Simulation summary

According to HISS, a neutral vacancy on the Cl sublattice (V_Cl) in a sheet of AlOCl (24-site supercell) (remark: doubtful) has a calculated maximum gap around the Fermi energy of 2.804 eV.

At the HSE level, Cd2ZnS2Se [Cm] shows a calculated maximum gap around the Fermi energy of 1.907 eV and a calculated gap between the highest occupied and lowest unoccupied levels of 1.907 eV.

According to r²SCAN, LaSi2TaO8 [I-4, no. 82] has a calculated maximum gap around the Fermi energy of 3.554 eV and a calculated gap between the highest occupied and lowest unoccupied levels of 3.554 eV.

At the HSE12s level, Cl-site Br (Br_Cl) in a sheet of HfLi2Cl6 (1/24 substitution) shows a calculated maximum gap around the Fermi energy of 5.466 eV and a calculated gap between the highest occupied and lowest unoccupied levels of 5.466 eV.

According to DD-RSH-CAM, WYN3 [Pm, no. 6] has a calculated maximum gap around the Fermi energy of 2.124 eV and a calculated gap between the highest occupied and lowest unoccupied levels of 2.124 eV.

According to HSE, Ba-site Cs (Cs_Ba) in BaSO4 [Pnma, no. 62] (1/8 substitution) has a calculated maximum gap around the Fermi energy of 6.698 eV, a calculated gap between the highest occupied and lowest unoccupied levels of 1.106 eV, a cell spin magnetic moment of 1 μB and a maximum atom-resolved spin moment of 0.476 μB.

According to HSE, Ga-site Cd (Cd_Ga) (site 3 of 5) in AlGa5InP7 [Imm2, no. 44] (1/10 substitution) has a calculated maximum gap around the Fermi energy of 1.722 eV and a calculated gap between the highest occupied and lowest unoccupied levels of 0.000 eV.

At the HISS level, Si-site Pt (Pt_Si) in sinoite (Si2N2O) (1/16 substitution) (remark: doubtful) shows a calculated maximum gap around the Fermi energy of 2.715 eV.

According to PBEsol+D3(BJ), Te6Se17IO6 [P1, no. 1] (remark: doubtful: the moment doesn't fit the electron count, so bands are partly filled on this k-mesh) has a calculated maximum gap around the Fermi energy of 0.519 eV and a calculated gap between the highest occupied and lowest unoccupied levels of 0.000 eV.

At the HSE level, Ta-site Pt (Pt_Ta) in Ta2O5 [Pmmn, no. 59] (with 12.5% platinum) (remark: doubtful: a hybrid seldom loses a moment, so this one has probably kept a false state from its start) shows a calculated maximum gap around the Fermi energy of 2.019 eV, a calculated gap between the highest occupied and lowest unoccupied levels of 0.000 eV, a cell spin magnetic moment of 0.111 μB and a maximum atom-resolved spin moment of 0.035 μB. In the lab, undoped Ta2O5 (phase not stated) shows a band gap of 4.0 eV (approximate).

According to HSE, TiAg2F6 [P-31m, no. 162] has a calculated maximum gap around the Fermi energy of 4.412 eV and a calculated gap between the highest occupied and lowest unoccupied levels of 4.412 eV.

At the HSE level, a neutral Si-on-Te antisite (Si_Te) in Ag2BaSiSe2Te2 [C2, no. 5] (32-site supercell) shows a calculated maximum gap around the Fermi energy of 0.949 eV and a calculated gap between the highest occupied and lowest unoccupied levels of 0.000 eV.

According to HSE, Si substituting for B in RaB2PbO6 [R-3] (1 in 8) has a calculated maximum gap around the Fermi energy of 2.247 eV, a calculated gap between the highest occupied and lowest unoccupied levels of 1.067 eV, a cell spin magnetic moment of 1 μB and a maximum atom-resolved spin moment of 0.187 μB.

At the HISS level, Ag substituting for Ca (6-fold site) in Ca3TeO6 [P21/c] (1 in 12) shows a calculated maximum gap around the Fermi energy of 3.100 eV, a calculated gap between the highest occupied and lowest unoccupied levels of 2.551 eV, a cell spin magnetic moment of 1 μB and a maximum atom-resolved spin moment of 0.605 μB.

According to HSE, SnSi6C7 [R3, no. 146] has a calculated maximum gap around the Fermi energy of 2.379 eV and a calculated gap between the highest occupied and lowest unoccupied levels of 2.379 eV.

According to HSE06@PBE, ordered Sn0.25Ge0.75O2 [Cmmm, no. 65] has a calculated maximum gap around the Fermi energy of 3.109 eV and a calculated gap between the highest occupied and lowest unoccupied levels of 3.109 eV.